Compound & Space group & System & Method & Remark & Nitrogen-14 hyperfine interaction tensor eigenvalue closest to zero [MHz] & Nitrogen-14 hyperfine interaction tensor eigenvalue with the middle absolute value [MHz] & Largest-magnitude principal value of the ¹⁴N hyperfine tensor [MHz] & Part of the ¹⁴N hyperfine constant a_iso due to core-electron spin polarization [MHz] \\
\hline
c-boron nitride & - & missing B atom (v_{B}), charge 0, spin 3/2, about Td symmetry, nucleus: N with 3 B at 1.52 Å, with the most spin, mean of 4 alike & HSE & - & 7.00 & 7.00 & 39.3 & -10.8 \\
sinoite (disilicon dinitride oxide) & - & H at an interstitial site (H_{i}), charge 0, spin 1/2, about Cs symmetry, nucleus: N with 3 Si at 1.72 to 1.73 Å, 2.92 Å from the atom with the most spin, mean of 2 alike & HSE & this charge is never the stable one & -0.12 & -0.13 & 1.36 & -0.31 \\
β-silicon nitride & - & substitutional Ge on the N site (Ge_{N}), charge -2, spin 1/2, on the N site with 3 Si at a mean 1.74 Å, about Cs symmetry, nucleus: N with 3 Si at 1.74 to 1.75 Å, 2.67 Å from the atom with the most spin & HSE & this charge is never the stable one & 1.78 & 1.80 & 4.78 & -0.75 \\
hafnon (hafnium silicate) & - & substitutional N on the O site (N_{O}), charge +2, spin 1/2, about C1 symmetry, nucleus: N with 1 O at 1.41 Å, 1 Si at 1.84 Å and 1 Hf at 2.19 Å, part of the defect and with the most spin & HSE & a lower, rearranged state exists & -2.91 & -4.20 & 124 & -42.4 \\
alpha-quartz silica & - & substitutional Mg on the Si site complexed with substitutional N on the O site (Mg_{Si}–N_{O}), charge +1, spin 1, about C1 symmetry, nucleus: N with 1 O at 1.25 Å and 1 Si at 1.93 Å, part of the defect and with the most spin & HSE & - & 9.67 & 65.4 & 71.1 & -37.1 \\
gallium nitride (GaN) & - & substitutional Fe on the Ga site complexed with a missing N atom (Fe_{Ga}–v_{N}), charge +2, spin 2, about Cs symmetry, nucleus: N with 3 Ga at 1.92 to 1.96 Å and 1 Fe at 1.93 Å, 1.93 Å from the atom with the most spin & HSE & - & 2.52 & 2.87 & 4.81 & -1.30 \\
aluminum nitride (AlN) & - & substitutional Ge on the N site (Ge_{N}), charge 0, spin 1/2, about C1 symmetry, nucleus: N with 4 Al at 1.87 to 1.89 Å, 3.13 Å from the atom with the most spin, mean of 2 alike & HSE & - & 3.88 & 3.93 & 8.45 & -1.36 \\
4H-silicon carbide & P6_3mc & substitutional P on the Si site complexed with N at an interstitial site (P_{Si}–N_{i}), 4H polytype, charge +1, spin 1/2, on the quasi-cubic site of Si, about C1 symmetry, nucleus: N with 1 C at 1.36 Å and 2 Si at 1.70 to 1.72 Å, part of the defect, 1.36 Å from the atom with the most spin & HSE & - & -7.03 & -7.37 & 7.40 & -3.78 \\
monoclinic gallium oxide & - & substitutional N on the O site complexed with a missing Ga atom (N_{O}–v_{Ga}), charge -1, spin 1/2, on the Ga site with 4 O at a mean 1.84 Å and the O site with 3 Ga at a mean 1.87 Å, about C1 symmetry, nucleus: N with 1 O at 1.34 Å and 2 Ga at 1.93 to 2.12 Å, part of the defect and with the most spin & HSE & this charge is never the stable one & -2.02 & -4.68 & 100 & -34.7 \\
IGZO (InGaZnO4) & P2/m & substitutional N on the O site complexed with a missing In atom (N_{O}–v_{In}), Ga and Zn ordered in rows, charge 0, spin 1, on the In site with 6 O at a mean 2.19 Å and the O site with 1 Ga and 3 In at a mean 2.15 Å, about C1 symmetry, nucleus: N with 1 O at 1.23 Å, 1 Zn at 2.13 Å and 2 In at 2.36 to 2.45 Å, part of the defect and with the most spin & HSE & - & -13.5 & 19.2 & 23.9 & -22.4 \\
silicon (Si) & - & N-vacancy complex (N_{Si}–v_{Si}), charge 0, spin 1/2, about Cs symmetry, nucleus: N with 3 Si at 1.83 Å, part of the defect, 4.41 Å from the atom with the most spin & HSE & - & 0.14 & 0.17 & 0.83 & -0.19 \\